First-principles data

FeMnTeO6 (P42nm, no. 102) / r²SCAN+U / maximum local moment m_max: 3.99 μB / volume magnetization μ0M: 0.12 T / min(E_non-FM) − EFM: -59.4 meV per magnetic atom
Mn3MoN (Pm-3m, no. 221) / r2SCAN meta-GGA (remark: the magnetic order is undecided) / maximum local moment m_max: 2.75 μB / volume magnetization μ0M: 0.00 T / magnitude of the spin polarisation P at the Fermi energy: 0.0 %
Mn4FePd3 (I4/mmm) / r2SCAN meta-GGA / maximum local moment m_max: 4.08 μB / volume magnetization μ0M: 0.18 T / magnitude of the spin polarisation P at the Fermi energy: 74 % / min(E_non-FM) − EFM: -75 meV per magnetic atom
PdNaO2 (C2/m, no. 12) / r2SCAN meta-GGA / maximum local moment m_max: 0.52 μB / volume magnetization μ0M: 0.00 T / min(E_non-FM) − EFM: -3 meV per magnetic atom